Computed values

Task: estimate the r²SCAN+rVV10 result for BaSr2SiO (P4/mmm).
Answer: modulus of the strontium nuclear quadrupole coupling e²Qq/h 66.8 MHz, Sr NQR frequency ν_NQR (highest line) 11.1 MHz, Si-site Vzz 1.69 ×10²¹ V/m², η of the EFG at Si 0.00, O-site Vzz -2.21 ×10²¹ V/m² and η of the EFG at O 0.00

Task: estimate the r²SCAN+rVV10 result for SrCa3N (P21/c).
Answer: modulus of the nitrogen nuclear quadrupole coupling e²Qq/h 0.952 MHz and N NQR frequency ν_NQR (highest line) 0.927 MHz

Q: What does r²SCAN+rVV10 give for Rb2LiGeBr5 (Cmc21)?
A: The modulus of the germanium nuclear quadrupole coupling e²Qq/h is 26.0 MHz and the Ge NQR frequency ν_NQR (highest line) is 4.32 MHz.

Task: estimate the r2SCAN result for Zr2Ti3Al (P-62c).
Answer: modulus of the titanium nuclear quadrupole coupling e²Qq/h 24.6 MHz, Ti NQR frequency ν_NQR (highest line) 5.27 MHz, Al-site Vzz -0.80 ×10²¹ V/m², η of the EFG at Al 0.00, modulus of the aluminum nuclear quadrupole coupling e²Qq/h 2.82 MHz and Al NQR frequency ν_NQR (highest line) 0.847 MHz

Q: What does r2SCAN give for CuZnRhF6 (P42nm)?
A: The modulus of the zinc nuclear quadrupole coupling e²Qq/h is 6.43 MHz, the Zn NQR frequency ν_NQR (highest line) is 1.86 MHz, the Rh-site Vzz is 3.71 ×10²¹ V/m² and the η of the EFG at Rh is 0.38.

Task: estimate the r2SCAN result for Ni3Zn2Ge (P-3m1).
Answer: modulus of the germanium nuclear quadrupole coupling e²Qq/h 9.78 MHz and Ge NQR frequency ν_NQR (highest line) 1.63 MHz

Task: estimate the r2SCAN result for Cu2Au4Zn (I4/mmm).
Answer: modulus of the zinc nuclear quadrupole coupling e²Qq/h 9.61 MHz and Zn NQR frequency ν_NQR (highest line) 2.88 MHz

Q: What does r²SCAN+rVV10 give for Sr3Ca3SnS8 (R-3m)?
A: The modulus of the calcium nuclear quadrupole coupling e²Qq/h is 1.13 MHz, the Ca NQR frequency ν_NQR (highest line) is 0.233 MHz, the Sn-site Vzz is 0.52 ×10²¹ V/m² and the η of the EFG at Sn is 0.00.

Q: What does r2SCAN give for HfZn2Sn (P4/mmm)?
A: The modulus of the zinc nuclear quadrupole coupling e²Qq/h is 14.9 MHz, the Zn NQR frequency ν_NQR (highest line) is 4.18 MHz, the Sn-site Vzz is 19.0 ×10²¹ V/m² and the η of the EFG at Sn is 0.00.

Q: What does r2SCAN give for Sc2MoO6 (P42/mnm)?
A: The modulus of the molybdenum nuclear quadrupole coupling e²Qq/h is 1.91 MHz and the Mo NQR frequency ν_NQR (highest line) is 0.555 MHz.

Task: estimate the r²SCAN+rVV10 result for C2H3ClCuN (Pnma).
Answer: modulus of the nitrogen nuclear quadrupole coupling e²Qq/h 2.41 MHz, N NQR frequency ν_NQR (highest line) 1.82 MHz, Cl-site Vzz -3.93 ×10²¹ V/m², η of the EFG at Cl 0.47, modulus of the chlorine nuclear quadrupole coupling e²Qq/h 7.76 MHz and Cl NQR frequency ν_NQR (highest line) 4.02 MHz

Q: What does r2SCAN give for Ag6Zn2In (C2/c)?
A: The modulus of the indium nuclear quadrupole coupling e²Qq/h is 49.6 MHz and the In NQR frequency ν_NQR (highest line) is 8.04 MHz.

Q: What does r2SCAN give for BaCa2Pt9 (R-3m)?
A: The modulus of the calcium nuclear quadrupole coupling e²Qq/h is 0.388 MHz and the Ca NQR frequency ν_NQR (highest line) is 0.083 MHz.

Q: What does r2SCAN give for LaZrTiIr2 (I-4m2)?
A: The modulus of the zirconium nuclear quadrupole coupling e²Qq/h is 42.4 MHz, the Zr NQR frequency ν_NQR (highest line) is 12.7 MHz, the Ti-site Vzz is 3.57 ×10²¹ V/m², the η of the EFG at Ti is 0.00, the modulus of the titanium nuclear quadrupole coupling e²Qq/h is 21.3 MHz and the Ti NQR frequency ν_NQR (highest line) is 4.57 MHz.

Q: What does r2SCAN give for Ba8PdZn2 (C2/m)?
A: The modulus of the zinc nuclear quadrupole coupling e²Qq/h is 3.54 MHz and the Zn NQR frequency ν_NQR (highest line) is 1.01 MHz.

Task: estimate the r²SCAN+rVV10 result for BaAu2BiAs (P21/m).
Answer: modulus of the bismuth nuclear quadrupole coupling e²Qq/h 504 MHz, Bi NQR frequency ν_NQR (highest line) 83.5 MHz, As-site Vzz -5.29 ×10²¹ V/m², η of the EFG at As 0.53, modulus of the arsenic nuclear quadrupole coupling e²Qq/h 39.7 MHz and As NQR frequency ν_NQR (highest line) 20.8 MHz

Q: What does r²SCAN+rVV10 give for C17H12ClNO (P-1)?
A: The modulus of the nitrogen nuclear quadrupole coupling e²Qq/h is 3.39 MHz, the N NQR frequency ν_NQR (highest line) is 2.90 MHz, the Cl-site Vzz is 34.5 ×10²¹ V/m², the η of the EFG at Cl is 0.08, the modulus of the chlorine nuclear quadrupole coupling e²Qq/h is 68.1 MHz and the Cl NQR frequency ν_NQR (highest line) is 34.1 MHz.

Task: estimate the r2SCAN result for BaRhBN (P4/nmm).
Answer: modulus of the nitrogen nuclear quadrupole coupling e²Qq/h 0.987 MHz and N NQR frequency ν_NQR (highest line) 0.741 MHz

Task: estimate the r2SCAN result for BaMg4Sn3 (P4/mmm).
Answer: modulus of the magnesium nuclear quadrupole coupling e²Qq/h 1.19 MHz and Mg NQR frequency ν_NQR (highest line) 0.356 MHz

Q: What does r2SCAN give for BaMg2In4Ga (R-3m)?
A: The modulus of the magnesium nuclear quadrupole coupling e²Qq/h is 1.64 MHz, the Mg NQR frequency ν_NQR (highest line) is 0.493 MHz, the Ga-site Vzz is -8.40 ×10²¹ V/m², the η of the EFG at Ga is 0.00, the modulus of the gallium nuclear quadrupole coupling e²Qq/h is 34.7 MHz and the Ga NQR frequency ν_NQR (highest line) is 17.4 MHz.

Q: What does r2SCAN give for Li3LaSb2 (P-3m1)?
A: The modulus of the antimony nuclear quadrupole coupling e²Qq/h is 17.1 MHz and the Sb NQR frequency ν_NQR (highest line) is 5.12 MHz.

Q: What does r2SCAN give for NaNiNpS3 (Cmcm)?
A: The modulus of the nickel nuclear quadrupole coupling e²Qq/h is 11.7 MHz and the Ni NQR frequency ν_NQR (highest line) is 5.96 MHz.

Task: estimate the r2SCAN result for BaPdCuSi2 (I-4m2).
Answer: modulus of the palladium nuclear quadrupole coupling e²Qq/h 78.9 MHz, Pd NQR frequency ν_NQR (highest line) 23.7 MHz, Cu-site Vzz 1.12 ×10²¹ V/m², η of the EFG at Cu 0.00, modulus of the copper nuclear quadrupole coupling e²Qq/h 5.96 MHz and Cu NQR frequency ν_NQR (highest line) 2.98 MHz

Q: What does r2SCAN give for SmCo2B2 (I4/mmm)?
A: The modulus of the boron nuclear quadrupole coupling e²Qq/h is 0.933 MHz and the B NQR frequency ν_NQR (highest line) is 0.467 MHz.